Simulation summary

Within PBEsol+DMFT, Pt substituting for Ni in Ni3Si (P63/mmc) (1 in 18) is found to have a largest persistent d-electron local moment in the paramagnet of 0.088 μB and a maximum instantaneous local moment of a d shell of 1.000 μB.